Computed values

Compound	Space group	Case	Method	Remark	ΔH_f [eV atom⁻¹]
YCu₂As₂ (yttrium copper arsenide)	No. 164	-	HSE06	doubtful: it includes the strain energy of another functional's geometry	-0.7
Sc₄Ni₄Ga₃Si (scandium nickel gallium silicide)	No. 10	-	r2SCAN+rVV10	doubtful: it includes the strain energy of another functional's geometry	-0.7
Cu₂CdHg₃Ga₂Se₈	No. 5	-	r²SCAN	-	-0.5
WMoSSe3	P21/m	sheet, 1 layer	rev-vdW-DF2	-	-0.6
Co₃NiB₄ (cobalt nickel boride)	No. 8	-	r²SCAN	-	-0.3
CaLa₂Ni₄Ga₂ intermetallic	No. 12	-	PBEsol	-	-0.5
LiTl₂TiCl₆ (lithium thallium titanium chloride)	No. 164	-	MS-PBEl	doubtful: it includes the strain energy of another functional's geometry	-1.4
La3InGa	Fmmm	-	LDA	-	-0.5
MgAlScCd intermetallic	No. 139	-	LAK	doubtful: it includes the strain energy of another functional's geometry	-0.1
CaZn2Al2	P4/nmm	-	r²SCAN	-	-0.3
Se₅S₃	No. 1	-	r2SCAN+D3(BJ)	-	0.1
Hf₂PtS₂Te₄	No. 8	-	r2SCAN+D3(BJ)	-	-0.9
Fe₄Pd₄Ni intermetallic	No. 139	-	HSE06	doubtful: it includes the strain energy of another functional's geometry	-0.2
Nb₅Sn intermetallic	No. 65	-	HSE06	doubtful: it includes the strain energy of another functional's geometry	-0.2
Ta3Ir3RuAl	I4/mmm	-	optB86b-vdW	doubtful: it includes the strain energy of another functional's geometry	-0.6
CaY₈ intermetallic	No. 139	-	HSE06	doubtful: it includes the strain energy of another functional's geometry	0.1
PtCo₂Cu₂Al₅ intermetallic	No. 12	-	r²SCAN	-	-0.5
Ba₃Zn₂Sn₄ intermetallic	No. 12	-	r²SCAN	-	-0.7
Al₅P₂Sb₃	No. 160	-	rMS-RPBEl	doubtful: it includes the strain energy of another functional's geometry	-0.3
Ga4Al2N3As2P	R3	-	PBEsol	-	-0.3
MgY₂CoO₆ (magnesium yttrium cobalt oxide)	No. 148	-	r2SCAN+rVV10	doubtful: it includes the strain energy of another functional's geometry	-2.9
Cu₃NiAl₆ intermetallic	No. 38	-	PBEsol	-	-0.2
CaLa	P4/nmm	-	PBEsol	-	0.0
ScSe (scandium selenide)	No. 187	-	rev-vdW-DF2	doubtful: it includes the strain energy of another functional's geometry	-1.6
LaZn₂In intermetallic	No. 51	-	optB86b-vdW	doubtful: it includes the strain energy of another functional's geometry	-0.4
AlGaSiO5	Cmc21	-	HSE06	doubtful: it includes the strain energy of another functional's geometry	-2.6
VWO₅ (vanadium tungsten oxide)	No. 85	-	PBEsol	-	-2.2
Sr₂IrPtSn₄ intermetallic	No. 38	-	BLYP	-	-0.6
La₂PAs	No. 123	-	WC	doubtful: it includes the strain energy of another functional's geometry	-1.6
Ag₄Cu intermetallic	No. 87	-	LDA	doubtful: it includes the strain energy of another functional's geometry	0.1
La₅SiTe₄	No. 87	-	MACE-MPA-0 (machine-learned potential)	-	-1.5
VWCo2Ge2	Pmn21	-	BLYP	doubtful: it includes the strain energy of another functional's geometry	0.0